Calculated properties

compound & symmetry & system & theory & remark & result \\
\hline
C18H14Br4N2O6 & #2 & - & r2SCAN + SOC & - & valence spin splitting 0.00 meV; valence spin splitting coefficient α 0.00 eV Å; conduction spin splitting 0.00 meV; conduction spin splitting coefficient α 0.00 eV Å \\
Fe2IrSi & #71 & Ir-193 Moessbauer spectrometry & r2SCAN & - & isomer shift against Ir metal (Ir) -0.11 mm/s \\
TaCo4Al5 & #123 & - & r2SCAN & metallic, and in good metals electrons carry most of the heat & electronic thermal conductivity by Wiedemann Franz at 300 K 66 W/(m K); bulk over shear modulus 1.51; longitudinal sound speed 6.72 km/s; transverse sound speed 3.98 km/s; mean sound speed 4.41 km/s; Debye temperature 568 K; minimum lattice thermal conductivity 1.5 W/(m K) \\
BaZrWN4 & P21/m & - & r2SCAN + SOC & - & valence spin splitting 0.00 meV; valence spin splitting coefficient α 0.00 eV Å; conduction spin splitting 0.00 meV; conduction spin splitting coefficient α 0.00 eV Å \\